Calculated properties

crystal & symmetry & case & functional & remark & result \\
\hline
β-Ga2O3 & C2/m & Li on Ga's site, on the Ga site with 4 O neighbours at a mean 1.84 Å, net spin 1 μB at charge -1 and 0 μB at charge -2, in a metastable form at charge -2 & r2SCAN & - & offset ΔQ of the potential energy curve minima for charge states -1 and -2 1.51 amu^½ Å; maximum atomic displacement between charge states -1 and -2 0.11 Å \\
4H-carborundum & - & indium-for-silicon substitution, Si_h site, net magnetic moment 1 μB when the charge is 0 and 0 μB when it is -1 & HISS & - & offset ΔQ of the potential energy curve minima for charge states 0 and -1 0.91 amu^½ Å; maximum atomic displacement between charge states 0 and -1 0.07 Å \\
2H-MoS2 & P63/mmc & vacancy of Mo, net spin 0 μB at charge 0 and 1 μB at charge -1 & HISS & the spin is unsure; may be a broken-symmetry spin state & offset ΔQ of the potential energy curve minima for charge states 0 and -1 0.98 amu^½ Å; maximum atomic displacement between charge states 0 and -1 0.05 Å \\
diamond cubic elemental silicon & #227 & substitutional antimony paired with substitutional gold, N↑ − N↓ equivalent to 2 μB at q = 0 and 1 μB at q = -1 & HSE06 & the spin is unsure & offset ΔQ of the potential energy curve minima for charge states 0 and -1 2.84 amu^½ Å; maximum atomic displacement between charge states 0 and -1 0.15 Å \\